Computed values

formula; symmetry; case; theory; remark; single stable charge state of the dopant [e]
GaN; -; point defect Sc_Ga; HSE06 hybrid DFT; -; 0.00
AsGa; -; point defect B_Ga; r2SCAN with HSE06 band edges; -; 0.00
Te-I; -; point defect Se_Te; r2SCAN+rVV10 with HSE06 band edges; this method missed its lab check; 0.00
romarchite (OSn); -; point defect Ru_Sn; DD-RSH-CAM; this method missed its lab check; 0.00
orthorhombic N5Ta3; -; point defect Ar_i; DD-RSH-CAM; "a lower state may be missing; this method missed its lab check"; 0.00
4H-CSi; -; point defect Sn_Si, site 2b, first coordination shell 4 × C, average site–C distance 1.89 Å; r2SCAN with HSE06 band edges; -; 0.00
α-Sb2Te3; -; point defect Y_Sb; r2SCAN+rVV10 with HSE06 band edges; this method missed its lab check; 0.00
Si2CN4; Aea2; Ge on Si's site; r2SCAN with HSE06 band edges; a further charge may be stable; 0.00
2H-S2W; P63/mmc; point defect O_i; r2SCAN+rVV10 with HSE06 band edges; "a further charge may be stable; a lower state may be missing"; 0.00
cristobalite-like GeSe2; I-42d; point defect Si_Ge; r2SCAN+rVV10 with HSE06 band edges; a further charge may be stable; 0.00
FeSi-type RuSi; -; point defect C_Si; DD-RSH-CAM; this method missed its lab check; 0.00
Si2ON2; Cmc21; interstitial K; r2SCAN with HSE06 band edges; "a lower state may be missing; the carriers may be the host's own; a further charge may be stable"; 1
ordered In0.125Al0.875N; Cm; point defect Ga_In, alloy with ordered site occupancies; r2SCAN with HSE06 band edges; -; 0.00
CuAu-ordered GaAlAs2; P-4m2; interstitial K, an ordered alloy; r2SCAN with HSE06 band edges; "the carriers may be the host's own; a lower state may be missing; a further charge may be stable"; 1
InP; -; point defect Sc_In; DD-RSH-CAM; -; 0.00
ordered Ga0.125Al0.875N; Cm; point defect In_Al, ordered-alloy cell, site 2a, N coordination number 4, mean interatomic distance to these N atoms 1.90 Å; DD-RSH-CAM; -; 0.00